Crystal & Symmetry & Case & Theory & Result \\
\hline
Ag5Al10Cd & No. 8 & short dopant–dopant distance & r²SCAN & density of states N(E) averaged over approximately E_F ± 0.4 eV 0.319 states/eV per atom \\
AgCr4Te8Zn & No. 216 & - & WC & density of states N(E) averaged over approximately E_F ± 0.4 eV 0.298 states/eV per atom; spin polarisation near the Fermi level 40.55 %; largest single-site spin moment (m_max) 3.318 μ_B \\
SrAu4ZnIn & I-4m2 & neutral In vacancy, 28-atom cell & HSE06 & density of states N(E) averaged over approximately E_F ± 0.4 eV 0.271 states/eV per atom \\
TaRh & P21/m & W substituting for Ta, 1 in 16 & PBEsol & density of states N(E) averaged over approximately E_F ± 0.4 eV 0.755 states/eV per atom \\
Al2Ca3Ir6Nb3Zn & No. 22 & - & PBEsol+SOC & density of states N(E) averaged over approximately E_F ± 0.4 eV 0.647 states/eV per atom; mixing energy relative to CaNbIr2Al and CaNbIr2Zn in the I-4m2 structure -4.283 meV per atom \\
La3MgO & No. 221 & neutral antisite Mg on the La sublattice (MgLa), 40-site supercell & rev-vdW-DF2 & density of states N(E) averaged over approximately E_F ± 0.4 eV 0.808 states/eV per atom \\
Pt4Si4Zr3 & No. 71 & - & SCAN+rVV10 & density of states N(E) averaged over approximately E_F ± 0.4 eV 0.281 states/eV per atom \\
Sc3VIr12 & Im-3m & - & PBEsol & density of states N(E) averaged over approximately E_F ± 0.4 eV 0.871 states/eV per atom; mixing energy relative to VIr3 and ScIr3 in the Pm-3m structure -8.138 meV per atom \\
Sc4Sn3 & I-43d & neutral Sc interstitial, 28-atom cell & SCAN & density of states N(E) averaged over approximately E_F ± 0.4 eV 0.722 states/eV per atom \\
AsLa2Pt3 & No. 69 & - & HSEsol & density of states N(E) averaged over approximately E_F ± 0.4 eV 0.349 states/eV per atom \\
AsCu3S4 & No. 215 & Cu-site P (PCu), site fraction 1/12 & r²SCAN & density of states N(E) averaged over approximately E_F ± 0.4 eV 0.334 states/eV per atom \\
BaGa4Al3 & P4/mmm & - & PBEsol & density of states N(E) averaged over approximately E_F ± 0.4 eV 0.289 states/eV per atom \\
Au2BiIn & No. 59 & In-site Pb (PbIn), site fraction 1/8 & r²SCAN & density of states N(E) averaged over approximately E_F ± 0.4 eV 0.376 states/eV per atom \\
GaGeRu4Zn2 & No. 123 & - & r²SCAN & density of states N(E) averaged over approximately E_F ± 0.4 eV 0.970 states/eV per atom \\
HfN4Ti5V2 & No. 6 & - & r²SCAN & density of states N(E) averaged over approximately E_F ± 0.4 eV 0.534 states/eV per atom \\
A15 IrTi3 & - & - & TM & density of states N(E) averaged over approximately E_F ± 0.4 eV 1.315 states/eV per atom \\
IrRu3 & No. 187 & - & r²SCAN & density of states N(E) averaged over approximately E_F ± 0.4 eV 0.808 states/eV per atom \\
CGaNbTi & No. 186 & neutral antisite Ti on the Nb sublattice (TiNb), 32-site supercell & r²SCAN & density of states N(E) averaged over approximately E_F ± 0.4 eV 0.328 states/eV per atom \\
CoNi7 & No. 187 & - & r²SCAN & density of states N(E) averaged over approximately E_F ± 0.4 eV 1.341 states/eV per atom; spin polarisation near the Fermi level -78.90 %; largest single-site spin moment (m_max) 2.054 μ_B \\
C7Hf3Nb3Ta & No. 8 & - & M06-SX & density of states N(E) averaged over approximately E_F ± 0.4 eV 0.182 states/eV per atom \\
CrNi3Te4 & No. 215 & neutral Cr vacancy (VCr), 32-site supercell & PBEsol & density of states N(E) averaged over approximately E_F ± 0.4 eV 0.664 states/eV per atom; spin polarisation near the Fermi level 1.33 %; cell spin magnetic moment 1.592 μ_B; largest single-site spin moment (m_max) 0.800 μ_B \\
delta-Al3Pd2 & No. 164 & Pd-site Y (YPd), site fraction 1/18 & r²SCAN+SOC & density of states N(E) averaged over approximately E_F ± 0.4 eV 0.240 states/eV per atom \\
ordered Zr0.875Ti0.125N & No. 123 & neutral Zr vacancy (VZr) (site 2 of 3), 32-site supercell & OFR2 & density of states N(E) averaged over approximately E_F ± 0.4 eV 0.352 states/eV per atom \\
CaCu6Pd6 & No. 12 & neutral Cu vacancy (VCu) (site 2 of 2), 26-site supercell & PBEsol & density of states N(E) averaged over approximately E_F ± 0.4 eV 0.505 states/eV per atom \\